Calculated properties

Within SCAN, a two-dimensional (2D) nanosheet of In4Ga2Se3S3 is found to have an IP of 6.30 eV.